First-principles data

Within r2SCAN+D3(BJ)-ATM, a neutral Ag vacancy (site 2 of 3) in PtAg5 (P4/mmm) (24-atom cell, Pt-rich) is found to have a formation energy E_f of 0.91 eV.
Within HSE06, a neutral Se vacancy (site 3 of 3) in CdSe (R3m) (42-atom cell, Cd-rich) (remark: doubtful: it includes the strain energy of another functional's geometry) is found to have a formation energy E_f of 1.73 eV.